Computed values

Q: What does r2SCAN give for Ni migration by the vacancy mechanism in ZrSi2 (Cmcm) (on Zr's site, paired with a vacancy of Zr, axes c < a < b) (remark: this method missed its lab check)?
A: The activation energy of diffusion at a fixed vacancy concentration is 3.13 eV.

Task: estimate the RPBE on r²SCAN geometries result for gold diffusion by exchange with a vacancy in cubic AlIr (Pm3̄m) (substitutional on the Ir site, paired with V_Ir) (remark: the same calculation in r2SCAN missed its lab check; an upper bound).
Answer: activation energy of diffusion at a fixed vacancy concentration 4.11 eV

Q: What does r2SCAN give for Sc migration by the vacancy mechanism in ZrN (Fm-3m) (on Zr's site, paired with a vacancy of Zr) (remark: this method missed its lab check)?
A: The activation energy of diffusion at a fixed vacancy concentration is 4.42 eV.

Task: estimate the RPBE on r²SCAN geometries result for platinum diffusion by exchange with a vacancy in orthorhombic RhSi (Pnma) (at a Si lattice site with a paired Si vacancy, cell axes ordered b < a < c) (remark: the same calculation in r2SCAN missed its lab check; an upper bound).
Answer: activation energy of diffusion at a fixed vacancy concentration 0.16 eV

Q: What does optB86b-vdW on r²SCAN geometries give for rhodium diffusion by exchange with a vacancy in tetragonal IrO₂ (P4₂/mnm) (substitutional on the Ir site, paired with V_Ir) (remark: the same calculation in r2SCAN missed its lab check)?
A: The activation energy of diffusion at a fixed vacancy concentration is 4.36 eV.

Q: What does RPBE on r²SCAN geometries give for bismuth diffusion by exchange with a vacancy in cubic AlRu (Pm3̄m) (substitutional on the Al site, paired with V_Al) (remark: the same calculation in r2SCAN missed its lab check; a structure wasn't relaxed in its final electronic state; an upper bound; the vacancy wasn't relaxed in its final electronic state)?
A: The activation energy of diffusion at a fixed vacancy concentration is 2.58 eV.

Task: estimate the r2SCAN result for indium diffusion by exchange with a vacancy in hexagonal Pd₂Si (P6̄2m) (substitutional on the Pd site, paired with V_Pd) (remark: this method missed its lab check).
Answer: activation energy of diffusion at a fixed vacancy concentration 1.01 eV

Q: What does PBEsol on r²SCAN geometries give for lanthanum diffusion by exchange with a vacancy in tetragonal Al₂Cu (I4/mcm) (substitutional on the Al site, paired with V_Al) (remark: the same calculation in r2SCAN missed its lab check; an upper bound)?
A: The activation energy of diffusion at a fixed vacancy concentration is 0.48 eV.

Task: estimate the RPBE on r²SCAN geometries result for aluminum diffusion by exchange with a vacancy in orthorhombic TiSi₂ (Cmcm) (substituting for Si, with an Si vacancy partner, cell setting a < c < b) (remark: the same calculation in r2SCAN missed its lab check).
Answer: activation energy of diffusion at a fixed vacancy concentration 0.76 eV

Q: What does r2SCAN give for Y migration by the vacancy mechanism in V2AlC (P63/mmc) (on Al's site, paired with a vacancy of Al) (remark: this method missed its lab check; an upper bound)?
A: The activation energy of diffusion at a fixed vacancy concentration is 0.49 eV.

Q: What does r2SCAN give for bismuth diffusion by exchange with a vacancy in hexagonal Ti₅Si₃ (P6₃/mcm) (substitutional on the Ti site, paired with V_Ti) (remark: this method missed its lab check)?
A: The activation energy of diffusion at a fixed vacancy concentration is 2.05 eV.

Task: estimate the optB86b-vdW on r²SCAN geometries result for beryllium diffusion by exchange with a vacancy in cubic TiRu (Pm3̄m) (substitutional on the Ti site, paired with V_Ti) (remark: the same calculation in r2SCAN missed its lab check; may not be converged with the cell's size; an upper bound).
Answer: activation energy of diffusion at a fixed vacancy concentration 3.06 eV

Q: What does PBEsol on r²SCAN geometries give for V migration by the vacancy mechanism in Nb2N (P-31m) (on Nb's site, paired with a vacancy of Nb) (remark: the same calculation in r2SCAN missed its lab check)?
A: The activation energy of diffusion at a fixed vacancy concentration is 2.90 eV.

Task: estimate the RPBE on r²SCAN geometries result for silver diffusion by exchange with a vacancy in hexagonal MoP (P6̄m2) (substitutional on the Mo site, paired with V_Mo) (remark: the same calculation in r2SCAN missed its lab check; a structure wasn't relaxed in its final electronic state).
Answer: activation energy of diffusion at a fixed vacancy concentration 3.49 eV

Q: What does optB86b-vdW on r²SCAN geometries give for niobium diffusion by exchange with a vacancy in orthorhombic Mo₂C (Pbcn) (substituting for Mo, with an Mo vacancy partner, cell setting a < c < b) (remark: the same calculation in r2SCAN missed its lab check)?
A: The activation energy of diffusion at a fixed vacancy concentration is 2.56 eV.

Q: What does r2SCAN give for scandium diffusion by exchange with a vacancy in cubic Al₂Au (Fm3̄m) (substitutional on the Al site, paired with V_Al) (remark: this method missed its lab check)?
A: The activation energy of diffusion at a fixed vacancy concentration is 0.95 eV.